Simulation summary

Zn4SeS2Te in #8, uniaxially strained by +3.6% along [100] by PBEsol -> lowest optical phonon at the zone centre (negative if imaginary) 49.89 cm⁻¹
K2LaAgI6 in #164 by PET-MAD-S 1.6 (machine-learned potential) -> lowest optical phonon at the zone centre (negative if imaginary) -33.34 cm⁻¹
orthorhombic CaGeO3 perovskite, under biaxial strain of -1.5% in the (100) plane by r2SCAN -> lowest optical phonon at the zone centre (negative if imaginary) 153.4 cm⁻¹, mean electronic relative permittivity 4.022, long-wavelength refractive index (mean over directions) 2.005
MnAu2 in #71, same cell size and shape as MnPt2 by MACE-MPA-0 (machine-learned potential) -> lowest optical phonon at the zone centre (negative if imaginary) 97.97 cm⁻¹
Ti3RuAg4 in #123 by MACE-MPA-0 (machine-learned potential) -> lowest optical phonon at the zone centre (negative if imaginary) 56.78 cm⁻¹
Co3N in P6322, +1.5% uniaxial strain along [0001] by MACE-MPA-0 (machine-learned potential) -> lowest optical phonon at the zone centre (negative if imaginary) 109.8 cm⁻¹
KLaS2 in #166, uniaxially strained by -3% along [1-100] by PET-OMat-S (machine-learned potential) -> lowest optical phonon at the zone centre (negative if imaginary) 86.82 cm⁻¹
Zr4InO2S in #187 by SevenNet-0 (machine-learned potential) -> lowest optical phonon at the zone centre (negative if imaginary) 49.52 cm⁻¹